* monoclinic gallium monotelluride: DD-r2SCANH with spin-orbit coupling DD-r²SCANH direct–fundamental gap difference Eg,dir − Eg 0.03 eV